compound  case  method  remark  result
Si3H8* → SiH3SiHSiH3* + H* on Br-precovered, Si-terminated tetragonal MoSi2(112) (6.5 Br/nm²)  slab cell with a surface area of 1.24 nm²  RPBE//rev-vdW-DF2  the surface itself rearranges; the layer rearranges into a higher form than its reference, and a lower one may exist; the layer has a lower arrangement that the search missed  reverse activation barrier from the separately adsorbed products 1.29 eV
CH2N* → HCN* + H* on Ru/Si-terminated CsCl-type RuSi(110) with 14.4 Si/nm² preadsorbed  slab cell with a surface area of 0.97 nm²  RPBE//rev-vdW-DF2  the surface itself rearranges  reverse activation barrier from the separately adsorbed products 1.18 eV
reaction AlH(CH3)2* → Al(CH3)2* + H* on Al-terminated RuAl(100) precovered with 11.2 CO per nm²  slab cell with a surface area of 1.07 nm²  rev-vdW-DF2  this method missed its lab check on clean surfaces' barriers; the layer rearranges into a higher form than its reference, and a lower one may exist; an adsorbed state may be short-lived; the surface itself rearranges  reverse activation barrier from the separately adsorbed products 0.94 eV
CH2CHCH–H bond-breaking step CH2CHCH2* → CH2CHCH* + H* on Ni-terminated δ-Ni2Si(100) (b < a < c) with 11.5 Si nm⁻² preadsorbed  slab cell with a surface area of 1.05 nm²  rev-vdW-DF2  this method missed its lab check on clean surfaces' barriers; the surface itself rearranges; the layer rearranges into a higher form than its reference, and a lower one may exist; the barrier may be too high, as the path starts above the reactants' lowest state  reverse activation barrier from the separately adsorbed products 1.19 eV
bond-breaking step HCHO* → HCO* + H* on fluorine-precovered rhodium (111), 11.9 F nm⁻²  slab cell with a surface area of 1.01 nm²  rev-vdW-DF2  this method missed its lab check on clean surfaces' barriers; an adsorbed state may be short-lived; the barrier may be too high, as the path starts above the reactants' lowest state; only an estimate, as no saddle converged  reverse activation barrier from the separately adsorbed products 0.31 eV
SiH3CH3* dissociation to CH3* and SiH3* on the Si-terminated Mo3Si(110) surface at a precoverage of 5.9 I nm⁻²  slab cell with a surface area of 1.35 nm²  optB88-vdW//rev-vdW-DF2  the same calculation in rev-vdW-DF2 missed its lab check on clean surfaces' barriers; an adsorbed state may be short-lived; the layer rearranges into a higher form than its reference, and a lower one may exist  reverse activation barrier from the separately adsorbed products 0.30 eV
H elimination from adsorbed SiH3 to adsorbed SiH2 on Si-terminated IrSi(011) (lattice axes b < a < c) carrying 15.3 preadsorbed Si/nm²  slab cell with a surface area of 1.57 nm²  RPBE//rev-vdW-DF2  the surface itself rearranges; the layer is metastable  reverse activation barrier from the separately adsorbed products 1.40 eV
the reaction Si3H8* → SiH3SiH2* + SiH3* on Si-terminated MnP-type RhSi(011) (axes b < a < c) precovered with 4.4 PF3 per nm²  1.58 nm² cell  r²SCAN+rVV10//rev-vdW-DF2  the same calculation in rev-vdW-DF2 missed its lab check on clean surfaces' barriers; an adsorbed state may be short-lived; only an estimate, as no saddle converged  reverse activation barrier from the separately adsorbed products 1.53 eV
reaction SiH2I2* → SiH2I* + I* on Si-terminated C54-TiSi2(111) precovered with 5.9 I per nm²  slab cell with a surface area of 1.36 nm²  rev-vdW-DF2  this method missed its lab check on clean surfaces' barriers; the surface itself rearranges; the layer has a lower arrangement that the search missed  reverse activation barrier from the separately adsorbed products 1.33 eV
step HCOOH* + O* → HCOO* + OH* on Ru(0001) with a preadsorbed O coverage of 9.8 nm⁻²  slab cell with a surface area of 1.02 nm²  RPBE//rev-vdW-DF2  the saddle is mainly another motion than the bond's breaking  reverse activation barrier from the separately adsorbed products 0.81 eV; energy of the transition state less that on the clean surface, both relative to the gas 1.02 eV
dissociation of adsorbed SiH2Cl2 into SiH2Cl* and Cl* on the Ni/Si-terminated (111) surface of NiSi at a Cl precoverage of 6.9 nm⁻²  slab cell with a surface area of 1.16 nm²  optB88-vdW//rev-vdW-DF2  the same calculation in rev-vdW-DF2 missed its lab check on clean surfaces' barriers; the layer rearranges into a higher form than its reference, and a lower one may exist  reverse activation barrier from the separately adsorbed products 1.19 eV
scission of surface-bound IrH(PF3)4 into surface-bound IrH(PF3)3 and PF3 on Ir(111) predosed with P to 5.0 atoms/nm²  slab cell with a surface area of 1.61 nm²  RPBE//rev-vdW-DF2  the surface itself rearranges; the layer rearranges into a higher form than its reference, and a lower one may exist  reverse activation barrier from the separately adsorbed products 2.08 eV
reaction Ta((CH3)3CN)* → Ta* + (CH3)3CN* on Al-terminated Al3Ta(110) precovered with 17.2 Al per nm²  slab cell with a surface area of 1.4 nm²  optB88-vdW//rev-vdW-DF2  the same calculation in rev-vdW-DF2 missed its lab check on clean surfaces' barriers; the surface itself rearranges; an adsorbed state may be short-lived; the barrier may be far too high, as the path may not begin at the reactant's lowest pose; a lower path, on which other bonds change too, may exist; only an estimate, as no saddle converged  reverse activation barrier from the separately adsorbed products 2.21 eV
SiH3Cl* → SiH3* + Cl* on Co/Si-terminated CoSi(100) with 3.4 preadsorbed CO per nm²  slab cell with a surface area of 1.17 nm²  r²SCAN+rVV10//rev-vdW-DF2  the same calculation in rev-vdW-DF2 missed its lab check on clean surfaces' barriers; the barrier may be too high, as the path starts above the reactants' lowest state; the slab's lower magnetic state isn't used  reverse activation barrier from the separately adsorbed products 0.69 eV; energy of the transition state relative to the gas-phase reactant -1.43 eV
SiHCl3* dissociation into SiHCl2* and Cl* on Si-terminated NbSi2(10-12) with 5.2 preadsorbed I atoms per nm²  slab cell with a surface area of 1.53 nm²  rev-vdW-DF2  this method missed its lab check on clean surfaces' barriers  reverse activation barrier from the separately adsorbed products 2.10 eV; energy of the transition state relative to the gas-phase reactant 1.06 eV
Ti(CH3)Cl* → TiCl* + CH3* step on Al-terminated Al3Ti(110) already holding 5.7 Al(CH3)* per nm²  slab cell with a surface area of 1.4 nm²  rev-vdW-DF2  this method missed its lab check on clean surfaces' barriers; the layer rearranges into a lower form than its reference; the layer has a lower arrangement that the search missed; the saddle has no imaginary mode on a rigid slab; the search may have missed a lower arrangement of the layer  reverse activation barrier from the separately adsorbed products 0.79 eV